Calculated properties

formula; space group; system; method; remark; result
C2 Mo1 Ta1; No. 143; Zr_Ta center (site 1 of 3), 1 in 9; WC; doubtful: it includes the strain energy of another functional's geometry; ΔE_sub 0.63 eV
ilmenite NiTiO3; R-3; Bi substituting for Ti, 7.14% Bi; r2SCAN; "not the ground state; doubtful: the run may have ended in a false, metastable or unconverged electronic or spin state"; "net spin magnetisation per cell 29 μB; largest on-site spin moment 1.644 μB"
ordered ZrRhSb₀.₂₅As₀.₇₅; No. 215; -; HSE06; -; Debye temperature from elastic constants 363.9 K
Mo5 Nb6 Rh1; No. 71; -; HSE06; doubtful: it includes the strain energy of another functional's geometry; enthalpy of formation -0.24 eV atom⁻¹
Ag2 F5 Pd1; No. 2; V_F⁰ center (site 3 of 3), 32-atom cell, from the pure elements; mBEEF; doubtful: it includes the strain energy of another functional's geometry; defect formation enthalpy ΔHf 2.37 eV
Ca1 Se3 Sn2; No. 12; -; PBEsol; "doubtful: it relaxed to a cell whose proportions differ from the given one's by over 8%; without LO-TO splitting"; top zone-centre optical mode 187 cm-1
C49 zirconium disilicide; -; Sc_Zr center, 10% Sc; HSE06; -; density of electronic states g(E) within roughly 0.4 eV on either side of the Fermi level 0.178 states/eV per atom
Al1 N2 Y1; No. 33; -; HISS+SOC; -; "calculated min. direct gap 4.192 eV; direction-averaged hole mass mh (harmonic mean) 1.116 m₀"
F1 Na3 Te1; No. 166; Sb_Te center, 1 in 7; HLE17; -; "net spin magnetisation per cell 0.991 μB; largest on-site spin moment 0.307 μB"
TiCl₂ (titanium(II) chloride); No. 12; two-dimensional (2D) nanosheet, 2 layers; HSE06+D3; -; calculated min. direct gap 1.032 eV
Ag1 Bi1 Mg1; No. 129; -; r2SCAN; -; volume 23.6 A^3/atom
TiCo2Al3; P4/mmm; neutral Co vacancy, 24-atom cell, from the pure elements; PBEsol; -; defect formation enthalpy ΔHf 1.33 eV
Nb1 O4 V1; No. 12; (001) slab, 12.5 Å film; AM05; -; net spin moment 0.33 μB/atom
wolframite-type scandium orthotantalate; No. 13; Al_Sc center, 1 in 4; r2SCAN; -; "length of lattice vector a 4.722 angstrom; b 5.644 angstrom; cell length c 5.057 angstrom; average bond length at the dopant site (6 nearest neighbors) 1.967 angstrom; change in cell volume per atom -3.527 %"
Ni1 Pd2 Zn1; No. 225; Ni_Pd⁰ center, 32-atom cell, from the pure elements; PET-OMat-S (machine-learned potential); -; defect formation enthalpy ΔHf 0.63 eV
C2 Ge1 Si4; No. 8; -; r2SCAN; -; "length of lattice vector a 5.857 angstrom; b 3.381 angstrom; cell length c 20.41 angstrom"
Sn1 Sr2; No. 62; (001) slab, 20.0 Å film; HSE06; -; calculated band gap Eg 0.41 eV
Cu4TeSe5; Pmmn; Sb substituting for Se (next to 4 Cu), 1 in 20; PET-MAD-S 1.6 (machine-learned potential); -; ΔE_sub 1.14 eV
Ag3 Cu1; No. 187; -; MS-B86bl; -; "density of electronic states g(E) within roughly 0.2 eV on either side of the Fermi level 0.293 states/eV per atom; average vF 12.30 10⁵ m/s"
ZrSnPtS6; P3m1; P substituting for S (site 2 of 6), 1 in 24; r²SCAN+D3(BJ); -; "length of lattice vector a 3.638 angstrom; cell length c 16.38 angstrom; average bond length at the dopant site (3 nearest neighbors) 2.564 angstrom; change in cell volume per atom -2.399 %"
MnFe4PtNi4; P4mm; (110) surface, 5.4 Å film; HSE06; -; calculated band gap Eg 0.00 eV
MgIr4Zn2Ga; P4/mmm; Si substituting for Ga, 1 in 4; r²SCAN+SOC; -; density of electronic states g(E) within roughly 0.4 eV on either side of the Fermi level 0.493 states/eV per atom
K2TiBr4I2; C2/m; (001) surface, 12.5 Å film; HSE06; -; EA 4.25 eV
Ba2 La1 Se4 Y1; No. 10; Y_Ba⁰ center (site 1 of 2), 32-atom cell, from the pure elements; PBEsol; -; defect formation enthalpy ΔHf 1.40 eV
Na2 Se4 Si1 Zn1; No. 82; (100) slab, 13.3 Å film; PBEsol; -; ionization energy 5.75 eV
Cr2 Mn3 V4; No. 164; (10-11) slab, 12.6 Å film; HSE06; -; density of electronic states g(E) within roughly 0.2 eV on either side of the Fermi level 0.400 states/eV per atom
As1 Pt1 Sb1; No. 198; (001) slab, 15.6 Å film; revTPSS; -; vacuum work function 4.91 eV
B2 Li3 O6 Sc1; No. 14; As_O center (site 3 of 3), 1 in 24; BLYP; -; "net spin magnetisation per cell 1.001 μB; largest on-site spin moment 0.368 μB"
Ba1 P1 Pd1; No. 194; (11-20) slab, 6.2 Å film; HSE06; -; calculated band gap Eg 0.00 eV
chalcopyrite AGS; No. 122; Pd_Ag center, 25% Pd; PBEsol+DMFT; -; "largest screened d-shell local moment in the paramagnetic phase 0.697 μB; highest instantaneous on-site magnetic moment of the d electrons 0.910 μB"
In2GaPAs2; P3m1; Sn substituting for In (site 3 of 4), 1 in 12; r²SCAN+rVV10; -; calculated energy of the lowest unoccupied state relative to the highest occupied state 0.000 eV
Hf3 S4 Se1 Te1; No. 8; two-dimensional (2D) nanosheet, 1 layer; HSE06+D3; -; EA 4.73 eV